DFT results

compound  space group  system  theory  remark  result  expt.
rhombohedral Pt3Au  #166  neutral vacant gold site (VAu), supercell size: 36 atoms  r²SCAN  -  DOS near EF (about ±0.4 eV) 1.146 states/eV per atom  -
hexagonal Mg6ZnInGa  #190  -  GGA-PBEsol  -  calculated band-gap energy 0.00 eV  -
orthorhombic ordered Si0.5Sn0.5  #53  -  r²SCAN  -  cell volume per atom 26.6 Å³ per atom  -
(100)-oriented tetragonal Cs2PbCl2Br2 surface  #139  11.2 Å thick film  HSE  -  electron affinity (EA) 2.04 eV  -
(10-11)-oriented hexagonal Mg3ZnAl3 surface  #176  7.7 Å thick film  AM05  -  work function Φ 3.56 eV  -
Mg2Cd2ZnTe5  Cm  neutral Cd vacancy (site 2 of 2), 40-atom cell, from the pure elements  r2SCAN+D3(BJ)+SOC  doubtful: it includes the strain energy of another functional's geometry  formation energy 2.76 eV  -
cubic PtIn2  #225  substitutional rhodium on the indium site (RhIn), 1 of 16 replaced  WC  doubtful: it includes the strain energy of another functional's geometry  substitution energy 1.07 eV  -
Zr2PdSi2  Immm  (100) surface, 3.8 Å film  DFT-LDA  -  work function Φ 3.76 eV  -
(001)-oriented orthorhombic Nb3WMo2 surface  #74  13.6 Å thick film  HSE  -  DOS near EF (about ±0.2 eV) 0.715 states/eV per atom  -
(0001)-oriented rhombohedral Sc4Pd2Al surface  #166  14.7 Å thick film  r²SCAN  -  DOS near EF (about ±0.2 eV) 0.610 states/eV per atom  -
monoclinic Ag5Al7  #6  substitutional cadmium on the silver site (CdAg) (site 1 of 4), 1 of 10 replaced  r2SCAN+rVV10+SOC  -  substitution energy 0.50 eV  -
monoclinic hafnium oxide (HfO2)  #12  -  LAK  -  calculated minimum direct band gap 5.450 eV  HfO2 (phase not stated): smallest direct gap 5.9 eV
Rh4Co  R-3m  (11-20) surface, 4.0 Å film  r²SCAN  -  surface formation energy 2.45 J m-2  -
trigonal Zr2SnPtSe8  #156  -  r2SCAN+D3(BJ)  -  a 3.773 Å; c-axis lattice parameter 23.95 Å  -
rhombohedral V3Ru2Ga2  #166  -  GGA-PBEsol  -  lowest zone-center optical phonon frequency (negative if imaginary) 145.8 cm-1  -
trigonal SrInP  #156  -  r2SCAN+rVV10  -  calculated largest gap near EF 0.757 eV; calculated E_gap (HOMO-LUMO) 0.757 eV  -
trigonal La3RhAl3Ge2  #157  neutral germanium-on-aluminum antisite defect (GeAl), supercell size: 27 atoms  GGA-PBEsol  -  DOS near EF (about ±0.4 eV) 0.462 states/eV per atom  -
tetragonal SrFe2PAs  #107  -  r²SCAN  -  DOS near EF (about ±0.4 eV) 0.618 states/eV per atom  -
(100)-oriented orthorhombic perovskite NaOsO3 surface  -  8.0 Å thick film  GGA-PBEsol  -  DOS near EF (about ±0.4 eV) 0.578 states/eV per atom  -
hexagonal ordered Hf2Ga0.5Al0.5N  #187  neutral vacant aluminum site (VAl), 32-atom host supercell, chemical potentials taken from the elemental phases  GGA-PBEsol  -  formation energy 3.22 eV  -
(001)-oriented tetragonal Ti2GeO6 surface  #136  13.2 Å thick film  HSE  -  calculated band-gap energy 3.04 eV  -
monoclinic V6Pd3Ni2Ag  #12  -  r²SCAN  -  compression modulus 206 GPa  -
triclinic ordered Hf0.5Zr0.5S1.25Te0.75  #1  neutral vacant sulfur site (VS) (site 2 of 5), supercell size: 24 atoms  r2SCAN+rVV10+SOC  -  DOS near EF (about ±0.4 eV) 0.380 states/eV per atom  -
Sc3GaAl4N8  Cm  neutral Cu interstitial, 32-atom cell, from the pure elements  GGA-PBEsol  -  formation energy 4.85 eV  -